Relaxed structures from a DFT study of the aqueous cleavage of the Zr-O bond of Zr(OH)2F-OZr(OH)3 (a cluster model of ZrO2) by H2O2 (keeping its O-O bond); 3 further explicit waters

They can include metastable forms and fragments. Learned potentials proposed many of the starting structures.

An intermediate (1 F, 13 H, 11 O and 2 Zr atoms, singlet), relaxed in B3LYP-D4 in a continuum of water:
27
pbc="F F F"
O 1.816 0.457 0.244
Zr 0.545 -1.354 1.134
O -0.374 -3.055 1.698
O 2.423 -2.01 1.54
O -1.019 -0.414 0.227
Zr -1.572 1.406 -0.17
O -2.844 0.457 -1.85
O -1.159 1.814 2.012
F -3.32 2.338 0.182
O -0.418 2.035 -1.752
O 0.18 2.452 -0.463
O 0.911 -2.094 -1.024
O 0.579 -0.225 -2.874
O 0.268 -0.169 2.812
H 1.3 1.269 -0.025
H -1.325 -3.228 1.653
H 3.316 -1.776 1.256
H -3.341 1.053 -2.435
H -0.81 2.68 2.272
H 0.807 -1.396 -1.739
H 0.95 -0.036 3.485
H 1.404 -0.015 -3.338
H 1.763 -2.527 -1.186
H 2.544 0.765 0.805
H 0.291 0.626 -2.449
H -0.553 1.099 2.421
H -2.364 -0.151 -2.436

An intermediate (1 F, 13 H, 11 O and 2 Zr atoms, singlet), relaxed in B3LYP-D4 in a continuum of water:
27
pbc="F F F"
O 2.113 0.772 -0.501
Zr 1.288 -1.426 -0.218
O 0.674 -3.357 -0.125
O 3.032 -1.783 0.748
O 0.143 -0.599 1.18
Zr -0.969 1.01 1.417
O -2.938 -0.266 1.587
O -1.725 0.668 -0.728
F -1.31 0.92 3.418
O 0.251 2.371 0.418
O 0.456 2.414 1.888
O 0.006 -0.911 -1.791
O -2.634 2.669 1.329
O 2.712 -1.728 -2.085
H 1.437 1.46 -0.196
H 0.246 -0.722 -2.708
H 3.958 -1.625 0.523
H -3.031 -0.856 2.353
H -1.831 1.472 -1.258
H -1.071 0.067 -1.237
H 2.384 1.028 -1.395
H -3.554 2.393 1.185
H -3.192 -0.787 0.808
H -2.483 3.414 0.724
H -0.167 -3.674 -0.481
H 2.535 -1.263 -2.919
H 3.669 -1.662 -1.938

An intermediate (1 F, 13 H, 11 O and 2 Zr atoms, singlet), relaxed in B3LYP-D4 in a continuum of water:
27
pbc="F F F"
O 2.08 0.499 0.851
Zr 1.11 -1.614 0.424
O 0.373 -3.497 0.249
O 2.927 -2.1 -0.329
O 0.215 -0.703 -1.099
Zr -0.676 1.015 -1.473
O -2.129 2.876 -1.513
O -2.74 0.023 -1.939
F -0.74 0.932 -3.504
O 0.943 2.252 -1.74
O 0.531 2.253 -0.314
O -1.734 0.752 0.548
O 2.258 -2.039 2.451
O -0.317 -0.986 1.819
H 2.217 0.728 1.783
H -0.526 -3.745 0.506
H 3.829 -2.007 0.003
H -3.469 0.087 -1.302
H -1.711 3.753 -1.517
H -1.213 0.095 1.135
H -0.181 -0.81 2.759
H 3.228 -2.03 2.431
H -1.84 1.564 1.067
H 1.52 1.241 0.452
H 2.001 -1.571 3.261
H -3.128 0.123 -2.823
H -2.829 2.91 -2.185

An intermediate (1 F, 13 H, 11 O and 2 Zr atoms, singlet), relaxed in B3LYP-D4 in a continuum of water:
27
pbc="F F F"
O 2.241 0.654 0.411
Zr 1.468 -1.494 0.081
O 0.615 -3.297 -0.089
O 2.944 -1.952 1.376
O -0.214 -0.357 -0.74
Zr -1.196 1.521 -0.339
O -1.91 1.276 -2.556
O -1.167 1.111 1.718
F -2.69 2.852 -0.232
O 0.182 2.652 -1.352
O 0.512 2.595 0.09
O 2.415 -1.552 -1.682
O -3.028 0.018 -0.242
O 0.211 -1.056 1.943
H 2.793 0.825 1.188
H 0.076 -3.813 0.526
H 3.364 -1.417 2.062
H -2.523 0.55 -2.756
H -0.361 -0.21 1.915
H -1.227 1.249 -3.247
H 0.677 -1.057 2.793
H -0.483 -0.756 -1.583
H 2.905 -0.894 -2.194
H 1.626 1.448 0.302
H -3.765 0.262 0.341
H -0.67 1.737 2.265
H -2.794 -0.894 -0.001

An intermediate (1 F, 13 H, 11 O and 2 Zr atoms, singlet), relaxed in B3LYP-D4 in a continuum of water:
27
pbc="F F F"
O 2.082 0.52 -0.224
Zr 1.243 -1.433 -0.244
O 0.885 -3.327 -0.855
O 2.338 -1.968 1.374
O -0.488 -0.913 0.581
Zr -1.581 0.733 0.675
O -2.794 2.753 0.901
O -1.755 0.897 -1.408
F -3.458 -0.018 0.726
O 0.177 2.09 0.264
O -0.144 1.885 1.678
O 0.243 -0.599 -2.187
O -2.018 0.406 2.947
O 3.037 -1.683 -1.778
H 2.94 0.716 0.176
H 0.808 -0.127 -2.817
H 2.707 -1.354 2.024
H -3.571 2.896 0.336
H -2.569 0.539 -1.791
H -0.536 0.016 -1.974
H 1.023 1.494 0.089
H -1.276 0.34 3.57
H -2.3 3.589 0.89
H -2.644 -0.295 3.191
H 1.301 -3.946 -1.469
H 2.952 -2.333 -2.494
H 3.398 -0.879 -2.184

An intermediate (1 F, 13 H, 11 O and 2 Zr atoms, singlet), relaxed in B3LYP-D4 in a continuum of water:
27
pbc="F F F"
O 1.863 0.284 0.894
Zr 0.984 -1.58 0.471
O 0.272 -3.442 0.811
O 2.492 -2.204 -0.728
O -0.297 -0.831 -0.852
Zr -1.231 0.881 -1.137
O -0.824 0.874 -3.45
O -2.253 2.984 -1.444
F -2.949 0.238 -1.992
O 0.492 2.035 -1.446
O 0.314 2.084 0.005
O -2.177 0.798 0.73
O 2.098 -2.041 2.518
O -0.637 -0.881 2.044
H 2.332 0.53 1.703
H 0.093 -3.95 1.613
H 3.135 -1.626 -1.162
H -3.165 3.122 -1.141
H 0.087 0.876 -3.784
H -1.266 -0.217 1.608
H -0.296 -0.449 2.841
H 2.289 -2.972 2.715
H -2.191 1.61 1.256
H 1.006 1.404 0.387
H 2.908 -1.55 2.731
H -1.763 3.784 -1.197
H -1.316 0.239 -3.994

An intermediate (1 F, 13 H, 11 O and 2 Zr atoms, singlet), relaxed in B3LYP-D4 in a continuum of water:
27
pbc="F F F"
O 2.362 1.266 0.336
Zr 1.691 -0.67 0.117
O 0.301 -2.481 0.056
O 2.796 -1.625 1.445
O 0.058 0.1 -1.092
Zr -1.32 1.781 -0.939
O -2.101 1.226 -2.685
O -1.977 0.719 0.749
F -2.716 3.164 -0.561
O 0.209 3.147 -1.236
O 0.346 2.822 0.195
O 2.69 -1.223 -1.527
O -2.266 -1.894 0.115
O 0.219 -0.165 1.834
H 2.976 1.519 1.041
H 0.49 -3.194 0.686
H 2.86 -2.146 2.254
H -1.834 0.577 -3.35
H -2.611 1.132 1.353
H -2.259 -0.936 0.383
H -0.666 0.202 1.512
H -2.758 -2.354 0.811
H 2.53 -0.945 -2.44
H 1.201 2.243 0.253
H -0.095 -0.432 -1.887
H 0.563 0.474 2.476
H -0.691 -2.307 0.098

An intermediate (1 F, 13 H, 11 O and 2 Zr atoms, singlet), relaxed in B3LYP-D4 in a continuum of water:
27
pbc="F F F"
O 2.538 0.909 -0.174
Zr 1.576 -0.911 -0.013
O -0.055 -2.479 0.309
O 2.711 -1.766 1.402
O -0.078 0.016 -1.075
Zr -1.186 1.889 -0.929
O -2.257 1.257 -2.49
O -1.733 1.111 0.938
F -2.364 3.475 -0.612
O 0.452 3.001 -1.536
O 0.759 2.73 -0.121
O 2.282 -1.877 -1.57
O -2.447 -1.495 0.821
O 0.449 -0.029 1.799
H 3.32 1.117 0.357
H 0.13 -3.171 0.963
H 2.632 -1.753 2.365
H -0.985 -2.141 0.498
H -0.404 0.457 1.563
H -2.282 -0.516 0.854
H 0.972 0.577 2.345
H -0.406 -0.552 -1.788
H 2.271 -2.426 -2.361
H 1.528 2.039 -0.148
H -3.071 -1.626 0.091
H -2.192 1.676 1.577
H -2.159 0.488 -3.067

An intermediate (1 F, 13 H, 11 O and 2 Zr atoms, singlet), relaxed in B3LYP-D4 in a continuum of water:
27
pbc="F F F"
O -1.372 0.622 1.279
Zr 0.871 1.365 1.229
O 0.273 1.993 -0.684
O -0.193 3.41 1.767
O 1.342 -0.465 0.59
Zr 0.684 -1.826 -0.653
O 0.914 -3.516 0.38
O 2.697 2.233 1.211
F 2.27 -1.926 -1.89
O 0.034 -0.056 -2.122
O -1.367 -0.08 -2.461
O -0.264 -3.052 -2.453
O -1.371 -1.498 -0.285
O 0.771 1.146 3.233
H -1.69 0.395 2.165
H -0.414 2.647 -0.871
H -1.984 -2.228 -0.121
H 0.645 -4.421 0.167
H -1.021 -2.612 -2.876
H 0.132 0.836 -1.577
H -1.714 -0.605 -1.683
H 3.194 2.46 0.412
H 0.334 -3.298 -3.178
H -1.473 -0.213 0.725
H -0.596 3.489 2.647
H 0.119 1.388 3.903
H -0.822 3.81 1.146

The products' complex (1 F, 13 H, 11 O and 2 Zr atoms, singlet), relaxed in B3LYP-D4 in a continuum of water:
27
pbc="F F F"
O -1.303 -0.589 1.297
Zr -1.946 -1.475 -0.68
O -1.97 -2.442 -2.435
O -2.606 -2.973 0.478
O 0.241 -2.003 -0.7
Zr 2.098 1.244 0.467
O 0.441 1.266 1.678
O 2.446 3.275 1.559
F 4.084 1.256 0.694
O 1.475 0.965 -1.475
O 1.62 2.406 -1.144
O -3.671 -0.464 -0.862
O 2.056 -0.849 0.662
O -1.065 0.462 -1.439
H -1.24 -1.182 2.06
H -1.31 -3.039 -2.814
H -2.713 -3.015 1.438
H 0.058 2.073 2.05
H -0.622 0.155 1.439
H -0.069 0.662 -1.465
H 3.177 3.836 1.253
H 0.978 -1.541 -0.141
H -3.827 0.39 -1.287
H 1.682 3.866 1.665
H 0.636 -2.236 -1.554
H -1.529 1.3 -1.298
H 2.88 -1.346 0.555

The reactants' complex (1 F, 13 H, 11 O and 2 Zr atoms, singlet), relaxed in B3LYP-D4 in a continuum of water:
27
pbc="F F F"
O 0.675 3.207 1.104
Zr -0.127 1.378 1.119
O -2.013 1.777 0.425
O -0.601 1.21 3.046
O -0.241 -0.767 0.77
Zr 0.688 -2.22 -0.553
O -0.449 -3.703 0.099
O 2.042 0.699 1.38
F 1.745 -3.238 -1.914
O -2.83 0.844 -1.902
O -2.767 -0.582 -1.682
O 2.396 -1.697 0.426
O -0.149 -1.074 -2.057
O 0.424 1.342 -1.136
H 1.552 3.563 0.915
H -2.753 1.868 1.044
H -0.542 1.83 3.785
H -0.324 -4.239 0.897
H 3.273 -1.915 0.075
H -2.544 1.217 -1.013
H -1.807 -0.791 -1.853
H 2.747 1.308 1.113
H 2.283 -0.216 1.026
H 0.072 -1.26 -2.982
H 0.119 2.08 -1.685
H 0.186 0.497 -1.616
H -1.054 -1.12 1.166
